First-principles data

crystal	symmetry	case	theory	result
Pb2CdSe2Te	Immm	(010) surface, thickness t = 9.1 Å	r2SCAN	computed band gap 0.67 eV
A15 V3Ge	Pm-3n	palladium-for-germanium substitution (Pd_Ge), 1 of 8 replaced	PBEsol	energy of substitution 0.86 eV